DFT results

We ran HSE06 on tetragonal magnesium indium telluride (I-4) and found that its calculated band gap is 2.01 eV.